DFT results

## gallium(III) nitride, Y at the Ga position, charge state 0, 1×10²⁰ defects per cm³
r2SCAN + T-matrix and Boltzmann transport results
remark: this method missed its lab check
average phonon-defect relaxation rate 1/τ at 1 THz, force-constant change only: 0.18 ns⁻¹
average phonon-defect relaxation rate 1/τ at 1.5 THz, force-constant change only: 0.99 ns⁻¹
average phonon-defect relaxation rate 1/τ at 2 THz, force-constant change only: 3.8 ns⁻¹
average phonon-defect relaxation rate 1/τ at 3 THz, force-constant change only: 49 ns⁻¹
average phonon-defect relaxation rate 1/τ at 4 THz, force-constant change only: 87 ns⁻¹
average phonon-defect relaxation rate 1/τ at 6 THz, force-constant change only: 22 ns⁻¹

## wurtzite-structure Al₀.₇₅Sc₀.₂₅N with 8.33% of its cation sites occupied by B, single-domain, fully relaxed Al₃₂Sc₁₂B₄N₄₈ supercell, one special quasi-random structure
r2SCAN results
remark: not checked against measurements
33 component of the piezoelectric stress tensor e: 2.15 C/m2
31 component of the piezoelectric stress tensor e: -0.57 C/m2
15 component of the piezoelectric stress tensor e: -0.25 C/m2
piezoelectric stress constant e31,f of a clamped thin film: -1.63 C/m2

## gas-phase dissociative electron attachment e⁻ + BF3(NHMe2) → BF2(NHMe2) + F⁻
PBE0-D3(BJ)//ωB97X-D3(BJ) results
remark: not checked against measurements
0 K thermochemical threshold energy: 3.92 eV

## isolated neutral C–Ge atom pair, lowest-energy electronic solution found, vs. two non-interacting atoms
scalar-relativistic LDA results
remark: not checked against measurements
two-body interaction energy at 0.125 Å separation: 9186.5 eV
two-body interaction energy at 0.15 Å separation: 6623.0 eV
two-body interaction energy at 0.2 Å separation: 3755.2 eV
two-body interaction energy at 0.25 Å separation: 2340.8 eV
two-body interaction energy at 0.3 Å separation: 1574.4 eV
two-body interaction energy at 0.35 Å separation: 1108.3 eV

## surface dissociation step Ti(NH₃)F₄* + * → Ti(NH₃)F₃* + F* on N/Ti-terminated TiN(100)
harmonic transition-state theory on optB88-vdW//rev-vdW-DF2 results
remark: the same calculation in rev-vdW-DF2 missed its lab check on barriers
decadic logarithm of the forward rate coefficient in s⁻¹ at 200 °C: -3.8
decadic logarithm of the forward rate coefficient in s⁻¹ at 300 °C: -1.1
decadic logarithm of the forward rate coefficient in s⁻¹ at 400 °C: 0.7

## monoclinic HfO2 [P21/c], Sr on Hf's site, net spin 2 μB at charge +2 and 1 μB at charge +1, in a metastable form at charge +2
HISS results
remark: such values missed their lab check
vertical luminescence energy for conduction-band electron capture, initial defect charge +2: 4.30 eV

## amorphous Al₂O₃ film surface with an areal OH density of 7.2/nm², tetrakis(dimethylamido)molybdenum adsorbed on a full inhibitor layer of bis(dimethylamino)dimethylsilane (bound by SiMe2(NMe2)2 + H* → SiC4H12N* + C2H7N; 1.8 per nm²), less one molecule per cell,, cell footprint 1.11 nm², gas pressure set to 10 Pa
transition-state theory on r2SCAN+rVV10 results
remark: not checked against measurements; its electronic state is in doubt; one patch of a glass that a learned potential made; the slab has a lower form; with estimated vibrations
log10 of the equilibrium site occupancy (fraction of sites) by the intact molecule at 250 °C, neglecting reactions: -5.2

## bare Mo(110), bis(dimethylamino)dimethylsilane adsorbed, 1.12 nm² cell
transition-state theory on rev-vdW-DF2//r2SCAN+rVV10 results
remark: this method missed its lab check on desorption; crowded by its periodic images
Arrhenius activation energy of molecular desorption at 250 °C: 1.58 eV
log10 of the rate coefficient for molecular desorption in s⁻¹ at 150 °C: 2.6
log10 of the rate coefficient for molecular desorption in s⁻¹ at 250 °C: 6.2
log10 of the rate coefficient for molecular desorption in s⁻¹ at 350 °C: 8.7
log10 of the rate coefficient for molecular desorption in s⁻¹ at 450 °C: 10.4

## H atom loss from gaseous HfH₂ to form HfH
ωB97M-V//ωB97X-D3(BJ) results
remark: not checked against measurements; spin-contaminated
bond dissociation energy at 0 K: 2.89 eV

## a-SiN:H with 20 at.% H (Si₄₄N₆₂H₂₆ model), one Kr atom, in a ring of 6 Si and 6 N atoms at the bottleneck of a single cell, with a closest contact of 2.26 Å (Kr–H), centered 0.92 Å from the nearest atom in the unperturbed amorphous structure
rev-vdW-DF2 on r2SCAN+rVV10 geometries results
remark: not checked against measurements; the glass is a bond-switching model
ETS − E_gas for permeation (TS: highest point of the easiest path through the glass, gas: free-gas reference state): 5.10 eV
diffusion activation energy ED (maximum along the most favourable pathway through the glass, measured from the most stable site): 5.49 eV

## Al substituting for one Ni atom at a depth of 5.0 Å in Ni/Si-terminated NiSi(010), b < a < c setting
rev-vdW-DF2 results
z(Al) − z(top atoms of clean surface): -4.92 angstrom
shift of Al from its lattice site: 0.12 angstrom
Al–Si nearest-neighbour distance: 2.44 angstrom
Al–Ni nearest-neighbour distance: 2.56 angstrom
Al Bader charge: 1.87 e
greatest distance moved by a host atom: 0.23 angstrom

## 2×1-reconstructed Si(001) with rebonded SB steps, otherwise H-terminated, reaction AsH3(g) → AsH2* + H* (dissociative adsorption) at two neighbouring rebonded atoms at a step's foot (bare Ge and bare Ge), 4.73 nm² supercell
transition-state theory on rev-vdW-DF2//r2SCAN+rVV10 results
remark: r2SCAN+rVV10 missed its lab check on barriers
log10(k/s⁻¹) from the adsorbed state at 400 °C: 11.3
log10(k/s⁻¹) from the adsorbed state at 600 °C: 11.5
log10(k/s⁻¹) from the adsorbed state at 800 °C: 11.6
log10(k/s⁻¹) from the adsorbed state at 1000 °C: 11.6

## a-InGaZnO₄, Zn atom (bonded to 4 O at 1.91 to 2.05 Å), pristine structure from quench run 8
HSE06 on r2SCAN geometries results
remark: such values missed their lab check; a learned potential made the glass
C_Q(⁶⁷Zn): 21.4 MHz

## β-trisilicon tetranitride, Mn at the Si position, charge -1, spin 2, about Cs symmetry, nucleus: Si with 4 N at 1.70 to 1.74 Å, 2.99 Å from the atom with the most spin
r2SCAN on HSE06 geometries results
remark: the isotropic part lacks core polarization
A_iso(²⁹Si): -5.84 MHz
b(²⁹Si) (A∥ = a + 2b): -0.78 MHz

## reaction CH3* → CH2* + H* on Al-terminated RuAl(100) precovered with 7.4 CH3 per nm², supercell area of 1.07 nm²
harmonic transition-state theory on RPBE//rev-vdW-DF2 results
log10 of the reverse rate constant in s⁻¹ at 300 °C, per site at unit coverages: 4.9

## germanium-doped R3m InGaZnO₄ with a dopant concentration of 1.4×10²¹ cm⁻³ (11.1% of the zinc sites), layered Ga/Zn ordering, periodically repeated neutral impurities, r2SCAN lattice of the pure host crystal, spin-orbit coupling not included
LAK on r2SCAN geometries results
remark: the same calculation in HSE06 missed its lab check
Burstein–Moss shift of the undoped host at the same electron concentration in the rigid-band approximation: 1.854 eV
m*e,opt of the undoped host in the RBA at matched carrier density: 0.627 mₑ
unscreened intraband plasma energy ħω_p of the dopant-free host with the Fermi level rigidly shifted to the same electron density: 2.45 eV

## Al3Sc [Pm-3m], Cr on Al's site
r2SCAN results
ΔV_rel, 216-site supercell: 2.1 Å3
d_min(defect–Al): 2.84 angstrom
Bader charge of the Cr defect atom: -0.16 e
m_loc(Cr defect), sign relative to the total moment of the cell: 3.54 μB

## clean W(110) surface, reaction HfCp2Cl2 → C10H9Cl2Hf* + H* (by C-H scission; HfCp2Cl2 = dichlorobis(cyclopentadienyl)hafnium) at a full inhibitor layer of acetylacetone (enol) (bound by Hacac → C5H7O2* + ½ H2; 2.7 per nm²), cell footprint 1.48 nm², gas pressure set to 10 Pa
transition-state theory on optB88-vdW//r2SCAN+rVV10 results
remark: not checked against measurements; assumes that the H is carried off; with estimated vibrations
common logarithm of the net per-site reaction rate in s⁻¹ at 150 °C, competition from other reactions ignored: -28.5
common logarithm of the net per-site reaction rate in s⁻¹ at 250 °C, competition from other reactions ignored: -23.4
common logarithm of the net per-site reaction rate in s⁻¹ at 350 °C, competition from other reactions ignored: -19.9

## 4H-carborundum [P6₃mc, hexagonal], O at the C position adjacent to a Si vacancy defect, hexagonal C site plus cubic (k) Si site, M(q = 0) = 2 μ_B, M(q = -1) = 1 μ_B
HISS results
remark: this method missed its lab check
(-/0) CTL above the VBM: 2.29 eV
(-/0) CTL below the CBM: 1.39 eV

## zinc blende ZnO doped with 33.3% Cd on the cation sites, zero external stress, random alloy modelled by one Zn₃₂Cd₁₆O₄₈ SQS
r2SCAN results
remark: not checked against measurements
energy relative to the wurtzite phase: 16.8 meV per formula unit

## gaseous BMe2Cl, name: chlorodimethylborane
CCSD(T)//ωB97X-D3(BJ) results
IE_v: 10.88 eV
adiabatic ionization energy: 10.41 eV

## bcc Mo(110) / 45.5 O atoms per nm² / hcp Ru(0001) junction, sequence from the lowest layer up, 14:15 near-coincidence of surface cells, strains within 1.4%, 11° rotation between one crystal's close-packed rows and the next's
PBEsol + Landauer transport results
remark: the same calculation in r2SCAN missed its lab check on sharp joins of pure metals; an idealized interface; its magnetic state is unsure; a lower structure may exist
spin-resolved specific resistance (spin up): 12.9 fΩ m²
RA_↓: 12.9 fΩ m²

## CHCOH adsorbed on Ru(0001)
rev-vdW-DF2 results
remark: this method missed its lab check on binding energies
G_ads (harmonic), 10 Pa, 200 °C: -2.31 eV
G_ads (harmonic), 10 Pa, 300 °C: -2.03 eV
G_ads (harmonic), 10 Pa, 400 °C: -1.76 eV

## hafnon (hafnium orthosilicate), Hf vacancy defect adjacent to H at an interstitial site, charge -1, C1 symmetry, local vibrational mode: the 3rd highest of 3 found about its light atoms, in a phonon gap
r2SCAN results
remark: further local modes may be missing; may lie within the host's longitudinal optical band
squared amplitude of the normalized mass-weighted eigenvector on one O atom at a distance of 1.49 Å from the defect O: 0.38
kinetic energy distribution (KED) fraction for one silicon atom in the vicinity of the defect: 0.28
fraction of the mode's kinetic energy localized on the defect's O atom: 0.18

## GeI₃⁻ + Cl dissociation channel of electron attachment to an isolated GeClI₃ molecule
ωB97M-V//ωB97X-D3(BJ) results
remark: not checked against measurements
0 K thermochemical threshold energy: -0.31 eV

## zinc telluride, Re at the Zn position, optimal growth conditions for doping, Re at 0 eV and Zn at -0.82 eV on a chemical-potential scale where the pure elements are 0
r2SCAN+rVV10 with HSE06 band edges results
remark: not checked against measurements
formation energy with the Fermi level at midgap: 3.83 eV

## antiphase boundary on (1 1 1) with displacement vector 1/2[1 -1 0] in L12 Al3Lu
PBEsol + Landauer transport results
remark: the same calculation in r2SCAN missed its lab check on pure metals' clean boundaries
area-specific resistance: 1.27 fΩ m²
average probability of electron reflection: 42.4 %
Landauer conductance divided by cross-sectional area: 0.3331 ×10¹⁵ S/m²

## the reaction CH3N(CH3)CH2CNCH3* → CH3NCCH2* + N(CH3)2* on Si-terminated CoSi2(111)
optB88-vdW//rev-vdW-DF2 results
remark: the same calculation in rev-vdW-DF2 missed its lab check
activation barrier relative to the adsorbed reactant: 0.72 eV

## reaction CH₃C(O)O* + O* → CH₂C(O)O* + OH* on the Rh(211) surface
harmonic transition-state theory on RPBE//rev-vdW-DF2 results
log10(kf/s⁻¹) at 200 °C, per site at unit coverages: -9.5
log10(kf/s⁻¹) at 300 °C, per site at unit coverages: -5.8
log10(kf/s⁻¹) at 400 °C, per site at unit coverages: -3.2
log10 of the reverse rate constant in s⁻¹ at 300 °C, per site at unit coverages: 2.1

## RhHg₂ intermetallic [P4/mmm, tetragonal]
RPBE + Boltzmann transport with electron-phonon scattering results
remark: the same calculation in r2SCAN missed its lab check on Hall coefficients for a constant mean free path
weak-field ordinary Hall coefficient at 295 K with the magnetic field along the a axis: -0.529 ×10⁻¹⁰ m³/C
low-field ordinary Hall coeff. (295 K, B ∥ c, n-type negative): -0.568 ×10⁻¹⁰ m³/C
ordinary Hall coefficient R0 in the weak-field limit at 295 K, averaged over directions (negative for electron-like carriers): -0.542 ×10⁻¹⁰ m³/C
phonon-limited Hall mobility at 295 K from direction-averaged transport coefficients: 9.5 cm²/Vs

## rutile stannic oxide, N at the O position, direction-averaged, q = -1, n_def = 1e20 cm⁻³, carrier-phonon scattering not included
r2SCAN + T-matrix and Boltzmann transport results
remark: this method missed its lab check on dopants that give free carriers
LTC at room temperature with the defect modelled solely by its mass difference ΔM: 47.1 W/(m·K)

## gas-phase dissociative electron attachment e⁻ + ZnMe(vinyl) → Zn(vinyl) + CH3⁻
PBE0-D3(BJ)//ωB97X-D3(BJ) results
remark: not checked against measurements
0 K thermochemical threshold energy: 3.16 eV